DFT results

When the band of the O-H stretch of hydrogen-bonded OH bonded to Si (the higher in wavenumber of 2 such; one mode per cell) at the reacting site before the step O-H* + SiMe3(NMe2) → O-SiMe2(NMe2)* + CH4 on amorphous SiO₂ surface with 4.1 OH groups per nm² (cell area 1.5 nm²) is calculated with r2SCAN+rVV10 (remark: one small patch, and a learned potential made the glass), the average bond length for the stretching mode is 0.972 Å, the Cartesian IFC between the bonded atoms in the bond direction is 44.4 eV/Å² and the H-bond length d(H···O) is 1.90 Å.
When a Zn atom (bonded to 4 O; to 3 O without the defect; 3.46 Å from the defect) at interstitial H (charge +1; as a hydroxyl; nearest metals Zn at 2.5 Å, In at 2.5 Å, Zn at 2.8 Å, In at 2.8 Å and Zn at 2.8 Å) in amorphous In-Ga-Zn oxide (In:Ga:Zn = 1:3:6) is calculated with LAK on r2SCAN geometries (remark: such values missed their lab check; a learned potential made the glass), the ⁶⁷Zn quadrupolar coupling constant C_Q is 29.5 MHz.
We ran HSE06 (partly with r2SCAN force constants) + T-matrix and Boltzmann transport on a S-on-C substitution in 3C-silicon carbide (q = +2, defect density 1×10²⁰ cm⁻³, without phonon-carrier scattering) (remark: the same calculation in r2SCAN missed its lab check on dopants that give free carriers) and found that its mean rate of pure mass-difference scattering of phonons by defects at 2 THz is 0.035 ns⁻¹, its mean rate of pure mass-difference scattering of phonons by defects at 3 THz is 0.19 ns⁻¹, its mean rate of pure mass-difference scattering of phonons by defects at 4 THz is 0.72 ns⁻¹, its mean rate of pure mass-difference scattering of phonons by defects at 6 THz is 5.8 ns⁻¹, its mean rate of pure mass-difference scattering of phonons by defects at 8 THz is 30 ns⁻¹ and its mean rate of pure mass-difference scattering of phonons by defects at 12 THz is 17 ns⁻¹.
We ran HISS on O_i in a-In-Ga-Zn-O (In:Ga:Zn = 2:1:2) (site where the defect of charge 0 relaxes into a peroxide species, one O with Ga and In neighbors at 1.98 and 2.24 Å, its partner with Zn neighbors at 1.95 and 1.99 Å) (remark: a learned potential made the glass; not checked against measurements, and a related check on crystals missed; a single hole may be bound too weakly; one site in one model; a lower form of another sort isn't counted) and found that its effective Hubbard correlation energy U of the defect is -1.37 eV.
When the gas-phase dissociative ionization e⁻ + Mg(EtCp) → Mg⁺ + EtCp + 2 e⁻ is calculated with B2GP-PLYP-D3(BJ)//ωB97X-D3(BJ) (remark: not checked against measurements), the minimum energy thermochemically required for the reaction at 0 K is 9.44 eV.
We ran ωB97X-D3(BJ) on the reactant complex of the gas-phase reaction MoOCl4 + Si(OH)(OSiH3)3 → Mo(OSi(OSiH3)3)(OH)Cl4 (singlet; second reactant: a molecular model of a lone silanol; surface modeled: silica) and found that its S − ΣS(free reactants) at 298 K, 1 bar is -202.2 J/(mol K) and its overall charge on the first reactant's atoms by Hirshfeld (stockholder) partitioning is 0.00 e.
When the reaction Si2H6(g) → SiH3* + SiH3* (dissociative adsorption) at the two atoms of one dimer (bare Si and bare Si) on otherwise H-covered Si(001)-2×1 (2.36 nm² cell) is calculated with transition-state theory on HSE06-D3(BJ)//r2SCAN+rVV10 with a CCSD(T) cluster correction (remark: r2SCAN+rVV10 missed its lab check on barriers), the log10 of the rate constant in s⁻¹ from the adsorbed state at 800 °C is 9.7 and the log10 of the rate constant in s⁻¹ from the adsorbed state at 1000 °C is 10.2.
When breakdown of CH₃CH(CH₃)NCCH₂ already adsorbed on Al/Ni-terminated NiAl(110) into CH₃CH(CH₃)N* and CH₂C* is calculated with optB88-vdW//rev-vdW-DF2 (remark: not checked against measurements), the reaction energy at infinite separation of the adsorbed species is -0.22 eV.